We ran ωB97M-V//r²SCAN+rVV10 with a CCSD(T) cluster correction on the reaction O-GaMe2* + H2O + H2O → O-GaMe(OH)* + CH4 + H2O (co-reactant's ligand exchange; following O-H* + GaMe3 → O-GaMe2* + CH4; the grafted Ga is bonded to one O and one OH of the surface) on α-cristobalite SiO2(101) with 4.9 single silanols per nm² (1.63 nm² cell) (remark: not checked against measurements) and found that its coadsorption energy of the two molecules prior to reaction (negative when bound) is -1.43 eV, its overall reaction energy, from separated reactants to separated products is -1.11 eV, its E(adsorbed products) − E(separated reactants), before desorption is -2.09 eV and its energy cost of releasing both volatile products from the surface into the gas phase is 0.97 eV.